First-principles data

formula & space group & theory & result \\
\hline
C$_{6}$H$_{8}$Li$_{2}$O$_{4}$ & P-1 & r²SCAN+rVV10 & average Bader volume of Li 3.1 Å^3; average Bader volume of H 7.1 Å^3; average Bader volume of C 7.1 Å^3; average Bader volume of O 16.4 Å^3 \\
hexagonal Lu$_{2}$Fe$_{17}$ & - & DFT (r2SCAN) & average Bader volume of Lu 14.4 Å^3; average Bader volume of Fe 13.4 Å^3 \\
BaSr$_{2}$Ag & Pnma & DFT (r2SCAN) & average Bader volume of Ba 43.5 Å^3; average Bader volume of Sr 38.8 Å^3; average Bader volume of Ag 61.0 Å^3 \\
Ba4SrBi3O12 & Im-3m & DFT (r2SCAN) & average Bader volume of Ba 24.8 Å^3; average Bader volume of Sr 14.4 Å^3; average Bader volume of Bi 12.9 Å^3; average Bader volume of O 15.0 Å^3 \\
MnRhPt$_{6}$ & P4/mmm & DFT (r2SCAN) & average Bader volume of Mn 9.6 Å^3; average Bader volume of Rh 13.4 Å^3; average Bader volume of Pt 16.2 Å^3 \\
Y4PtIn3 & P4/mmm & DFT (r2SCAN) & average Bader volume of Y 17.4 Å^3; average Bader volume of Pt 29.7 Å^3; average Bader volume of In 34.1 Å^3 \\
Y$_{2}$Au & Pnma & DFT (r2SCAN) & average Bader volume of Y 18.6 Å^3; average Bader volume of Au 42.1 Å^3 \\
Zr$_{2}$AgGa$_{3}$ & Cm & DFT (r2SCAN) & average Bader volume of Zr 16.0 Å^3; average Bader volume of Ag 20.2 Å^3; average Bader volume of Ga 18.4 Å^3 \\
NaTlBa2Br6 & R3 & r²SCAN+rVV10 & average Bader volume of Na 9.9 Å^3; average Bader volume of Tl 32.7 Å^3; average Bader volume of Ba 29.1 Å^3; average Bader volume of Br 45.3 Å^3 \\
Hf2ZrZn3 & P4/mmm & DFT (r2SCAN) & average Bader volume of Hf 16.7 Å^3; average Bader volume of Zr 16.8 Å^3; average Bader volume of Zn 19.0 Å^3 \\
Ag2In5 & I4/mmm & DFT (r2SCAN) & average Bader volume of Ag 19.3 Å^3; average Bader volume of In 24.9 Å^3 \\
LaZn$_{3}$Ga$_{3}$ & P2$_{1}$/m & DFT (r2SCAN) & average Bader volume of La 23.1 Å^3; average Bader volume of Zn 16.2 Å^3; average Bader volume of Ga 19.8 Å^3 \\
Tl$_{2}$C$_{2}$O$_{4}$ (thallium(I) oxalate) & P2$_{1}$/c & DFT (r2SCAN) & average Bader volume of Tl 29.5 Å^3; average Bader volume of C 4.4 Å^3; average Bader volume of O 15.2 Å^3 \\
YTa3O9 & P21/m & DFT (r2SCAN) & average Bader volume of Y 12.3 Å^3; average Bader volume of Ta 9.1 Å^3; average Bader volume of O 13.5 Å^3 \\
Ag$_{3}$Ni$_{3}$PdO$_{8}$ & C2/m & r²SCAN+U & average Bader volume of Ag 20.2 Å^3; average Bader volume of Ni 7.7 Å^3; average Bader volume of Pd 10.6 Å^3; average Bader volume of O 11.3 Å^3 \\
MgBeTe$_{2}$ & P-4m2 & r²SCAN+rVV10 & average Bader volume of Mg 7.3 Å^3; average Bader volume of Be 3.3 Å^3; average Bader volume of Te 49.9 Å^3 \\
LiTaO3 & C2/m & DFT (r2SCAN) & average Bader volume of Li 3.4 Å^3; average Bader volume of Ta 9.3 Å^3; average Bader volume of O 15.7 Å^3 \\
Ba$_{2}$ZrO$_{4}$ & Pbam & DFT (r2SCAN) & average Bader volume of Ba 23.2 Å^3; average Bader volume of Zr 10.8 Å^3; average Bader volume of O 15.4 Å^3 \\
Ca$_{5}$Pd$_{6}$Sn$_{6}$ & Im-3m & DFT (r2SCAN) & average Bader volume of Ca 14.5 Å^3; average Bader volume of Pd 23.4 Å^3; average Bader volume of Sn 29.4 Å^3 \\
NaBa4P3O & I4/mcm & r²SCAN+rVV10 & average Bader volume of Na 11.7 Å^3; average Bader volume of Ba 27.7 Å^3; average Bader volume of P 37.3 Å^3; average Bader volume of O 17.6 Å^3 \\
FePd & Pmma & DFT (r2SCAN) & average Bader volume of Fe 11.0 Å^3; average Bader volume of Pd 16.5 Å^3 \\
CeTiO$_{3}$Br & C2/m & r²SCAN+U & average Bader volume of Ce 18.9 Å^3; average Bader volume of Ti 7.1 Å^3; average Bader volume of O 14.3 Å^3; average Bader volume of Br 34.6 Å^3 \\
YNiBN & P4/nmm & DFT (r2SCAN) & average Bader volume of Y 12.7 Å^3; average Bader volume of Ni 11.8 Å^3; average Bader volume of B 6.7 Å^3; average Bader volume of N 14.1 Å^3 \\
Ba$_{2}$Zn$_{5}$Si & Cmcm & DFT (r2SCAN) & average Bader volume of Ba 26.3 Å^3; average Bader volume of Zn 20.8 Å^3; average Bader volume of Si 30.0 Å^3 \\
KTaBr$_{3}$Cl$_{3}$ & R3m & r²SCAN+rVV10 & average Bader volume of K 22.9 Å^3; average Bader volume of Ta 11.3 Å^3; average Bader volume of Br 36.5 Å^3; average Bader volume of Cl 32.4 Å^3 \\
LiPN2 & I-42d & DFT (r2SCAN) & average Bader volume of Li 3.1 Å^3; average Bader volume of P 3.4 Å^3; average Bader volume of N 15.3 Å^3 \\
Pt2TiAl & C2/m & DFT (r2SCAN) & average Bader volume of Pt 22.5 Å^3; average Bader volume of Ti 9.6 Å^3; average Bader volume of Al 5.3 Å^3 \\
SbP$_{4}$O$_{12}$ & P-1 & DFT (r2SCAN) & average Bader volume of Sb 12.3 Å^3; average Bader volume of P 3.0 Å^3; average Bader volume of O 16.7 Å^3 \\
CeNiSi$_{2}$ & Cmcm & DFT (r2SCAN) & average Bader volume of Ce 19.4 Å^3; average Bader volume of Ni 14.4 Å^3; average Bader volume of Si 17.1 Å^3 \\
In$_{6}$Se$_{7}$ & P2$_{1}$/m & r²SCAN+rVV10 & average Bader volume of In 20.2 Å^3; average Bader volume of Se 30.5 Å^3 \\
WMoSe$_{4}$ & Cmm2 & r²SCAN+rVV10 & average Bader volume of W 14.3 Å^3; average Bader volume of Mo 13.8 Å^3; average Bader volume of Se 24.5 Å^3 \\
La$_{3}$Ag$_{5}$Zn$_{6}$ & Immm & DFT (r2SCAN) & average Bader volume of La 23.0 Å^3; average Bader volume of Ag 23.0 Å^3; average Bader volume of Zn 17.2 Å^3 \\